With r2SCAN, we obtain for NbBa2N3(001) [C2/c] (outermost layer N, subsurface Ba, from the bulk band edges) an electron affinity of 1.7 eV.